{"formula": "Cr2TaNbC4", "sg": "P2/m", "xc": "r2SCAN+rVV10", "calculated band gap Eg [eV]": 0.00}
{"formula": "Cu₂NiSn", "sg": "R3m, #160", "case": "external pressure of 7.5 GPa", "xc": "HSE06 hybrid DFT", "calculated band gap Eg [eV]": 0.00}
{"formula": "Li₂ZnSiS₂Te₂", "sg": "C2, #5", "xc": "HSE06 hybrid DFT", "strong-absorption onset (α = 10 μm⁻¹) [eV]": 3.499, "reflectivity R(λ = 589 nm) [%]": 18.93, "refractive index at 589 nm": 2.540, "extinction coefficient k at 589 nm": 0.000, "refractive index at 193 nm": 2.414, "extinction coefficient k at 193 nm": 1.458}
{"formula": "TiTa₂NiSi₄", "sg": "Pmm2, #25", "case": "external pressure of 1.5 GPa", "xc": "HSE06 hybrid DFT", "D(E) averaged from about 0.2 eV below to about 0.2 eV above EF [states/eV per atom]": 0.450}
{"formula": "Mn₂CoPt₂Cu₃", "sg": "Amm2, #38", "xc": "GGA-PBEsol", "formation energy [eV per atom]": -0.08}
{"formula": "Fe₅Al₂", "sg": "R3̄m, #166", "xc": "EAM (force field)", "remark": "without LO-TO splitting", "maximum zone-center phonon frequency (no LO-TO splitting) [cm⁻¹]": 352}
{"formula": "Sr2YRuO6", "sg": "P4/mmm", "xc": "SevenNet-0 (machine-learned potential)", "lowest zone-center optical phonon frequency (negative if imaginary) [cm⁻¹]": -183.1}
{"formula": "Cd₃ZnSeTe₃", "sg": "P3m1, #156", "xc": "r2SCAN meta-GGA", "hole effective mass (harmonic mean over directions) [m₀]": 0.267, "modulus of rigidity (Hill average) [GPa]": 16.13, "Young's modulus (Voigt–Reuss–Hill average) [GPa]": 43.21, "elastic stiffness coefficient c11 [GPa]": 66.54, "elastic stiffness coefficient c12 [GPa]": 35.36}
{"formula": "wurtzite CdTe", "sg": "P63mc", "case": "+4.5% shear strain between [0001] and [11-20]", "xc": "MACE-MPA-0 (machine-learned potential)", "strain energy Es [meV per atom]": 2.322, "τ [GPa]": 0.452}
{"formula": "Ag₄In₃", "sg": "I4mm, #107", "xc": "r2SCAN meta-GGA", "mass per unit volume [g/cm³]": 9.038, "average nearest-neighbor distance ⟨dNN⟩ [Å]": 2.939, "a-axis length [Å]": 3.187, "unit-cell parameter c [Å]": 28.07, "mean distance between the indium site and the 12 closest atoms [Å]": 3.162}
{"formula": "Y₂ScBN₄", "sg": "I4̄m2, #119", "xc": "TPSS", "calculated band gap Eg [eV]": 0.00}
{"formula": "Ti₄SeS₃Te₄", "sg": "Cm, #8", "xc": "r2SCAN+D3(BJ)", "calculated band gap Eg [eV]": 0.00}
{"formula": "Sr₂UCu₂S₅", "sg": "C2/m, #12", "case": "shear strain of +1.5% between the [001] and [010] directions", "xc": "optPBE-vdW", "net magnetic moment μ [μ_B/atom]": 0.20}
{"formula": "Ag2Sb2MnSe6", "sg": "C2/m", "xc": "LDA+SOC", "D(E) averaged from about 0.4 eV below to about 0.4 eV above EF [states/eV per atom]": 0.394, "largest on-site spin moment [μ_B]": 3.646, "highest atom-resolved orbital moment mL in absolute value [μ_B]": 0.037}
{"formula": "potassium hydrogen selenite (KHSeO₃)", "sg": "P1̄, #2", "xc": "GGA-PBEsol", "calculated band gap Eg [eV]": 4.19}
{"formula": "C10H10Br2N2", "sg": "P-1", "case": "at 4 GPa", "xc": "EV93", "hole effective mass (harmonic mean over directions) [m₀]": 2.551}
{"formula": "CaSe₂", "sg": "Pna2₁, #33", "xc": "GGA-PBEsol", "electron effective mass m* [m₀]": 0.43}
{"formula": "MgPd₅Ga₂", "sg": "I4/mmm, #139", "case": "constrained to the MgPd₅Cd₂ lattice", "xc": "GGA-PBEsol", "B0 [GPa]": 101}
{"formula": "PbAl2ZrO6", "sg": "R32", "xc": "HSE06 hybrid DFT", "V/N [Å³ per atom]": 10.4}
{"formula": "SnSi₇C₂", "sg": "Cm, #8", "xc": "MACE-MPA-0 (machine-learned potential)", "V/N [Å³ per atom]": 17.3}
{"formula": "SrMnZnP", "sg": "P4/nmm, #129", "xc": "PET-OMat-S (machine-learned potential)", "remark": "without LO-TO splitting", "maximum zone-center phonon frequency (no LO-TO splitting) [cm⁻¹]": 384}
{"formula": "hexagonal barium fluoride", "xc": "EV93", "remark": "doubtful", "hole effective mass (harmonic mean over directions) [m₀]": 2.608}
{"formula": "NiFe", "sg": "R3̄m, #166", "xc": "MS-B86bl", "remark": "doubtful: it includes the strain energy of another functional's geometry", "energy relative to the P42/mmc phase [meV per atom]": 87.86}
{"formula": "BeZnPb₂As₄", "sg": "P1, #1", "xc": "PET-MAD-S 1.6 (machine-learned potential)", "V/N [Å³ per atom]": 25.1}